- CaSrBaB₂O₆ in #8: MACE-MPA-0 (machine-learned potential) formation energy -3.00 eV/atom
- Sn₃Ge₂ in #44: AM05 formation energy 0.05 eV/atom
- SnZr₄Ge in #74: optPBE-vdW formation energy -0.52 eV/atom
- AlSc₃AsS₃ in #71: PBEsol formation energy -1.51 eV/atom
- ZnNiLu₂Si₂ in #25: r2SCAN+rVV10 formation energy -0.74 eV/atom
- Ca2Cu4SeS3 in Cm: r²SCAN formation energy -1.08 eV/atom
- CaInCl3 in Cmcm: LDA formation energy -1.94 eV/atom
- B₃P₂Bi in #156: r²SCAN formation energy 0.18 eV/atom